Compound  Space group  Theory  Result
CuCo5S8  F-43m  r²SCAN  nearest-neighbour Co–S distance 2.22 angstrom; nearest-neighbour Cu–S distance 2.25 angstrom
Mg-Ir-Pd compound Mg₂IrPd  P4/mmm  r²SCAN  nearest-neighbour Mg–Ir distance 2.67 angstrom; nearest-neighbour Mg–Pd distance 2.73 angstrom
Ti-W-Ga compound Ti₄WGa₃  I4/mmm  r²SCAN  nearest-neighbour Ti–Ga distance 2.68 angstrom; nearest-neighbour Ti–W distance 2.71 angstrom
C₈H₂₂I₆N₂Sn₂  C2/c  r²SCAN+rVV10  nearest-neighbour N–H distance 1.03 angstrom; nearest-neighbour H–C distance 1.09 angstrom; nearest-neighbour H–I distance 2.62 angstrom; nearest-neighbour Sn–I distance 2.91 angstrom
Na2CdThS4  P2/m  r²SCAN  nearest-neighbour Cd–S distance 2.75 angstrom; nearest-neighbour Th–S distance 2.77 angstrom; nearest-neighbour Na–S distance 2.85 angstrom
LuAl  Pbcm  r²SCAN  smallest aluminum–aluminum separation d_min 2.69 angstrom; nearest-neighbour Lu–Al distance 2.97 angstrom
V-Rh-Pt compound V₂Rh₃Pt₄  C2/m  r²SCAN  nearest-neighbour V–Rh distance 2.61 angstrom; smallest platinum–platinum separation d_min 2.68 angstrom; nearest-neighbour Rh–Pt distance 2.68 angstrom
gold indium antimonide (Au₄InSb)  Cm  r²SCAN  nearest-neighbour Au–Sb distance 2.71 angstrom; smallest gold–gold separation d_min 2.73 angstrom; nearest-neighbour Au–In distance 2.85 angstrom
Y-Ir-In compound Y₂IrIn₈  P4/mmm  r²SCAN  nearest-neighbour Ir–In distance 2.75 angstrom; smallest indium–indium separation d_min 2.97 angstrom; nearest-neighbour Y–In distance 3.22 angstrom
Ca-Au-In compound CaAuIn  Pnma  r²SCAN  nearest-neighbour Au–In distance 2.79 angstrom; nearest-neighbour Ca–Au distance 3.14 angstrom
C₁₄H₁₇NO₃S  P2₁  r²SCAN+rVV10  nearest-neighbour H–N distance 1.03 angstrom; nearest-neighbour C–H distance 1.08 angstrom; smallest carbon–carbon separation d_min 1.38 angstrom; nearest-neighbour O–S distance 1.45 angstrom
Na2CeAs2  P-3m1  r²SCAN+rVV10  nearest-neighbour Na–As distance 2.88 angstrom; nearest-neighbour Ce–As distance 2.97 angstrom
C12H16N2O6S2  P21/c  r²SCAN+rVV10  nearest-neighbour H–N distance 1.02 angstrom; nearest-neighbour C–H distance 1.08 angstrom; smallest carbon–carbon separation d_min 1.37 angstrom; nearest-neighbour O–S distance 1.45 angstrom
C14H17N3O2  C2  r²SCAN+rVV10  nearest-neighbour H–O distance 0.98 angstrom; nearest-neighbour C–H distance 1.08 angstrom; smallest nitrogen–nitrogen separation d_min 1.13 angstrom; nearest-neighbour C–O distance 1.22 angstrom; smallest carbon–carbon separation d_min 1.39 angstrom
magnesium zirconium antimonide (MgZr₆Sb₂)  P6̄2m  r²SCAN  nearest-neighbour Mg–Zr distance 2.76 angstrom; nearest-neighbour Zr–Sb distance 2.96 angstrom
lanthanum platinum silicide (La₃PtSi₃)  C2/m  r²SCAN  smallest silicon–silicon separation d_min 2.39 angstrom; nearest-neighbour Pt–Si distance 2.50 angstrom; nearest-neighbour La–Si distance 3.06 angstrom
Sc-Pd-Ga compound ScPd₆Ga  Cmmm  r²SCAN  nearest-neighbour Pd–Ga distance 2.64 angstrom; smallest palladium–palladium separation d_min 2.74 angstrom; nearest-neighbour Sc–Pd distance 2.75 angstrom
Mg-Ag-Zn compound MgAg₂Zn₄  Cm  r²SCAN  nearest-neighbour Ag–Zn distance 2.65 angstrom; smallest zinc–zinc separation d_min 2.70 angstrom; nearest-neighbour Mg–Ag distance 2.71 angstrom
NaNd(SO₄)₂  P1̄  r²SCAN  nearest-neighbour S–O distance 1.47 angstrom; nearest-neighbour Na–O distance 2.39 angstrom; nearest-neighbour Nd–O distance 2.40 angstrom
CrVO4-type TiPO4  Cmcm  r²SCAN+U  nearest-neighbour P–O distance 1.52 angstrom; nearest-neighbour Ti–O distance 1.95 angstrom
barium iridium palladium nitride (Ba₂IrPdN)  P4/mmm  r²SCAN+rVV10  nearest-neighbour Ir–N distance 1.86 angstrom; nearest-neighbour Ba–N distance 2.86 angstrom; nearest-neighbour Ba–Pd distance 3.41 angstrom
Hf-Ta-Fe compound HfTa₃Fe₈  R3m  r²SCAN  smallest iron–iron separation d_min 2.43 angstrom; nearest-neighbour Ta–Fe distance 2.81 angstrom; nearest-neighbour Hf–Fe distance 2.86 angstrom
Y3Fe4Ge4  C2/m  r²SCAN  smallest iron–iron separation d_min 2.42 angstrom; nearest-neighbour Fe–Ge distance 2.47 angstrom; nearest-neighbour Y–Ge distance 2.94 angstrom
sodium strontium silver arsenide (Na₂SrAg₂As₂)  R3̄m  r²SCAN  nearest-neighbour Ag–As distance 2.66 angstrom; nearest-neighbour Na–Ag distance 3.03 angstrom; nearest-neighbour Sr–As distance 3.36 angstrom
cesium strontium vanadium bromide (CsSrVBr₆)  P312  r²SCAN+U+rVV10  nearest-neighbour V–Br distance 2.57 angstrom; nearest-neighbour Sr–Br distance 3.02 angstrom; nearest-neighbour Cs–Br distance 3.55 angstrom
yttrium chromium nitride (Y₂CrN₄)  P2₁/m  r²SCAN  nearest-neighbour Cr–N distance 1.70 angstrom; nearest-neighbour Y–N distance 2.33 angstrom
Ba-Zn-Al compound Ba₃Zn₉Al₂  Immm  r²SCAN  smallest zinc–zinc separation d_min 2.58 angstrom; nearest-neighbour Zn–Al distance 2.67 angstrom; nearest-neighbour Ba–Zn distance 3.21 angstrom
Ca-Ni-Ir compound CaNiIr  Imma  r²SCAN  smallest nickel–nickel separation d_min 2.57 angstrom; nearest-neighbour Ni–Ir distance 2.59 angstrom; nearest-neighbour Ca–Ir distance 3.03 angstrom
barium gallate  C2  r²SCAN  nearest-neighbour Ga–O distance 1.80 angstrom; nearest-neighbour Ba–O distance 2.59 angstrom
LiCuNp2O2Se2  P-4m2  r²SCAN  nearest-neighbour Np–O distance 2.35 angstrom; nearest-neighbour Cu–Se distance 2.50 angstrom; nearest-neighbour Li–Se distance 2.50 angstrom
sodium bismuth chloride (NaBi₂Cl₇)  P1̄  r²SCAN+rVV10  nearest-neighbour Bi–Cl distance 2.59 angstrom; nearest-neighbour Na–Cl distance 2.87 angstrom
C₁₆H₁₄N₂O  P2₁/m  r²SCAN+rVV10  nearest-neighbour C–H distance 1.08 angstrom; nearest-neighbour C–O distance 1.22 angstrom; nearest-neighbour C–N distance 1.28 angstrom; smallest carbon–carbon separation d_min 1.38 angstrom